| Crystal | Case | Functional | Remark | Result |
|---|---|---|---|---|
| freestanding ZrO2 membrane with (100) faces and 6 cation layers, derived from the antipolar orthorhombic Pbca polymorph | Miller indices referred to a 10.1 × 5.3 × 5.1 Å cell, clean surface | HSE06 on r²SCAN+rVV10 geometries | this method missed its lab check; the k-mesh can miss a band edge | IP (bulk VBM, average of both sides) 8.53 eV |
| a free-standing (100) film of 6 cation layers cut from polar orthorhombic (Pca21) HfO2 | polar axis c, with 2 HCl taken up on each face per 25 Å² cell | r²SCAN+rVV10 | the same calculation in HSE06 missed its lab check; sensitive to the arrangement of H; the k-mesh can miss a band edge | IP (bulk VBM, average of both sides) 8.81 eV |
| isolated slab with 8 metal-atom layers built from bulk ferroelectric Pca21 Hf0.5Zr0.5O2 in the (101) orientation | spontaneous polarization along c, Hf and Zr on alternating atomic planes, positive surface decorated with Cl⁻ and negative surface with H⁺, each at 1 per 37 Å² | r²SCAN+rVV10 | the same calculation in HSE06 missed its lab check; sensitive to the arrangement of H; the k-mesh can miss a band edge | ionization energy (IE) from the bulk VBM at the face with positive polarization charge 7.44 eV; ionisation energy from the bulk band edge (polarisation's negative face) 6.09 eV |